Simulation summary

compound & symmetry & case & theory & remark & result \\
\hline
AlN & P63mc & ordered alloy with Sb on 1 of 8 N sites, wurtzite structure, neutral Al8N7Sb cell of symmetry P3m1, in shear on (10-10) along [-12-10], other stresses relaxed & r²SCAN & - & deformation energy (1.4% strain in shear) 0.7 meV atom⁻¹; deformation energy (3.5% strain in shear) 4.2 meV atom⁻¹; deformation energy (7% strain in shear) 16.5 meV atom⁻¹; deformation energy (10.5% strain in shear) 35.9 meV atom⁻¹; deformation energy (14% strain in shear) 60.4 meV atom⁻¹; deformation energy (17.5% strain in shear) 86.3 meV atom⁻¹ \\
VSi2 & P6222 & C40 structure, in shear on (0001) along [-12-10], other stresses relaxed & r²SCAN & - & deformation energy (1.4% strain in shear) 1.1 meV atom⁻¹; deformation energy (3.5% strain in shear) 7.0 meV atom⁻¹; deformation energy (7% strain in shear) 27.7 meV atom⁻¹; deformation energy (10.5% strain in shear) 61.9 meV atom⁻¹; deformation energy (14% strain in shear) 108.6 meV atom⁻¹; deformation energy (17.5% strain in shear) 166.0 meV atom⁻¹ \\
beryllium telluride & F-43m, cubic & under uniaxial tension along [100], all other stress components relaxed & r²SCAN & - & E$_{strain}$ at tensile strain ε = 15% 127.3 meV atom⁻¹; E$_{strain}$ at tensile strain ε = 17.5% 171.9 meV atom⁻¹; E$_{strain}$ at tensile strain ε = 20% 222.4 meV atom⁻¹; E$_{strain}$ at tensile strain ε = 22.5% 278.3 meV atom⁻¹; E$_{strain}$ at tensile strain ε = 25% 339.3 meV atom⁻¹; E$_{strain}$ at tensile strain ε = 27.5% 404.8 meV atom⁻¹ \\
Co & P63/mmc & in shear on (0001) along [1-100], other stresses relaxed & GGA-PBEsol & - & deformation energy (14% strain in shear) 48.9 meV atom⁻¹ \\
elemental silicon & P6$_{3}$/mmc, hexagonal & hexagonal-diamond structure, in tension along [0001], other stresses relaxed & r²SCAN & - & E$_{strain}$ at tensile strain ε = 1% 1.4 meV atom⁻¹; E$_{strain}$ at tensile strain ε = 2.5% 8.3 meV atom⁻¹; E$_{strain}$ at tensile strain ε = 5% 31.8 meV atom⁻¹; E$_{strain}$ at tensile strain ε = 7.5% 68.5 meV atom⁻¹; E$_{strain}$ at tensile strain ε = 10% 116.3 meV atom⁻¹; E$_{strain}$ at tensile strain ε = 12.5% 172.8 meV atom⁻¹ \\
ruthenium metal & P6$_{3}$/mmc, hexagonal & ordered alloy with Ga substituting for 1 of 16 Ru atoms, Ru$_{15}$Ga (P-6m2), uncharged cell, stretched in the [0001] direction with all other strains free to relax & r²SCAN & run without spin, though a magnetic state lies lower at the highest stress & E$_{strain}$ at tensile strain ε = 1% 2.0 meV atom⁻¹; E$_{strain}$ at tensile strain ε = 2.5% 12.2 meV atom⁻¹; E$_{strain}$ at tensile strain ε = 5% 46.1 meV atom⁻¹; E$_{strain}$ at tensile strain ε = 7.5% 97.2 meV atom⁻¹; E$_{strain}$ at tensile strain ε = 10% 159.2 meV atom⁻¹; E$_{strain}$ at tensile strain ε = 12.5% 223.9 meV atom⁻¹ \\
CoAl & Pm-3m & in uniaxial strain normal to (110), lateral lattice held & r²SCAN & run without spin, though a magnetic state lies lower at the highest stress & E$_{strain}$ at tensile strain ε = 1.2% 1.8 meV atom⁻¹; E$_{strain}$ at tensile strain ε = 3% 11.5 meV atom⁻¹; E$_{strain}$ at tensile strain ε = 6% 43.9 meV atom⁻¹; E$_{strain}$ at tensile strain ε = 9% 92.7 meV atom⁻¹; E$_{strain}$ at tensile strain ε = 12% 154.2 meV atom⁻¹ \\